DFT-PBEsol gives S substituting for Br in TaCl3Br (Immm) (1 in 8) a net magnetic moment of the simulation cell (spin only) of 1 μ_B and a highest spin moment of any atom of 0.453 μ_B.